Compound & Symmetry & System & Theory & Remark & Isotropic ²⁷Al hyperfine coupling a [MHz] & Axial ²⁷Al hyperfine coupling b (A∥ = a + 2b) [MHz] \\
\hline
C & Fd-3m & aluminum on a lattice site neighboring magnesium on a lattice site, charge +1, spin 1, about C3v symmetry, nucleus: Al with 9 C at 1.78 to 2.11 Å and 1 Mg at 2.12 Å, part of the defect, 3.63 Å from the atom with the most spin & r2SCAN on HSE06 geometries & the isotropic part lacks core polarization & -3.90 & -0.05 \\